Simulation summary

r²SCAN predicts that a Zn atom (bonded to 3 O; to 4 O without the defect; 2.32 Å from the defect) at an O vacancy (charge 0; the missing O was bonded to 1 In, 1 Ga and 2 Zn; nearest metals Zn at 1.5 Å, Ga at 2.0 Å, Zn at 2.3 Å, In at 2.9 Å and Ga at 3.3 Å) in amorphous-phase InGaZnO4 (remark: such values missed their lab check; a learned potential made the glass) has a ⁶⁷Zn quadrupole coupling C_Q (eQV_zz/h) of 49.9 MHz and an electric-field-gradient (EFG) asymmetry η of 0.36.